Calculated properties

Formula & Symmetry & Method & Computed band gap [eV] \\
\hline
Co2 Ir1 Mo1 & Ama2, #40 & MS2 & 0.0 \\